Calculations on orthorhombic Zn2MgSe3 (Cmc21, No. 36) (temperature: 900, bands: hse06, carriers: electrons, doping: 19) with phonons at Γ and the response to a field (r2SCAN) yield an εs (AMSET input) of 8.4 and an effective PO phonon energy ħω_PO of 33 meV.
With DFT-HSE06, we obtain for stannite CuZn2GaSe4 (I-42m) (temperature: 300) a component of the lattice thermal conductivity tensor along c at room temperature (DFT-HSE06, BTE) of 9.21 W/mK.
Calculations on LTT NiLa2O4 with r2SCAN+U yield a r2SCAN+U BTE phonon MFP at 50% thermal conductivity accumulation at room temperature of 13.5 nm and a r2SCAN+U BTE 4ph share of heat-carrying phonon scattering at room temperature of 11.5 %.
Calculations on hexagonal Ga2InNi3 (P6/mmm, No. 191) with DFT-r2SCAN yield a current spin polarisation (positive for majority spin) of 0.00 %, a smallest principal plasma frequency of 3.24 eV, a highest Drude plasma frequency along any direction of 8.21 eV, a ρλ product of 11.6 10⁻¹⁶ Ω m², a ρ × λ (best axis) of 5.8 10⁻¹⁶ Ω m² and a (ρλ)_max (worst axis) of 23.7 10⁻¹⁶ Ω m².